First-principles data

Compound & Symmetry & System & Functional & Result \\
\hline
TaMgLiO$_3$ & Cm, No. 8 & - & r²SCAN+rVV10 & magnetization M 0.00 Bohr magnetons per atom \\
MgAl2SiP4 & I-4 & temperature: 300 & HSE06 & HSE06 lattice thermal conductivity κ$_{lat}$ in the c direction at 300 K from the phonon Boltzmann equation 40.43 W/mK \\
Tl2NiMnO6 & R3 & - & r²SCAN+U & density 9.18 g/cm3; energy relative to the most stable decomposition products 38 meV/atom \\
Nb$_2$TaO$_6$ & P4$_2$/mnm, No. 136 & - & r2SCAN & density 7.19 g/cm3; energy relative to the most stable decomposition products 37 meV/atom; cohesive energy of the solid 7.02 eV/atom; D(E$_F$) 0.24 per eV per atom \\